Task: estimate the r2SCAN ΔSCF on r2SCAN+rVV10 geometries result for a C atom (in C8H8O2Ru; bonded to H, 2 C and Ru; C-C 1.43 to 1.52 Å, C-Ru 2.25 Å; one of 2 alike) of the adsorbed product of the step Ru(chd)(CO)3 → Ru(chd)(CO)2* + CO (chd = 1,3-cyclohexadiene) on hydroxyl-terminated α-Al2O3(0001) at a bridging OH coverage of 15.3 nm⁻² (adsorption density 0.73 nm⁻²) (remark: not checked against measurements; the product may have lower forms).
Answer: core-level C 1s binding-energy shift (relative to C bonded to H, 2 C and Ru in gaseous Ru(chd)(CO)3, 1.43, 1.51 and 2.22 Å from its heavy neighbours) -1.62 eV, initial-state part of the C 1s shift (relative to C bonded to H, 2 C and Ru in gaseous Ru(chd)(CO)3, 1.43, 1.51 and 2.22 Å from its heavy neighbours) -0.79 eV and final-state (screening) part of the C 1s shift (relative to C bonded to H, 2 C and Ru in gaseous Ru(chd)(CO)3, 1.43, 1.51 and 2.22 Å from its heavy neighbours) -0.83 eV

Q: What does r2SCAN ΔSCF on r2SCAN+rVV10 geometries give for a C atom (in CF; bonded to F, and to 4 Mo of the surface) of reacted CF2 (split into CF (on Mo) and F (on Mo)) on uncovered (110) face of molybdenum (adsorption density 0.89 nm⁻²) (remark: not checked against measurements; other products may be lower)?
A: The core-level C 1s binding-energy shift (relative to C bonded to 2 F in gaseous CF2, after adding the adsorbate-free surface's work function) is -9.23 eV, the initial-state part of the C 1s shift (relative to C bonded to 2 F in gaseous CF2, after adding the adsorbate-free surface's work function) is -3.06 eV and the final-state (screening) part of the C 1s shift (relative to C bonded to 2 F in gaseous CF2, after adding the adsorbate-free surface's work function) is -6.17 eV.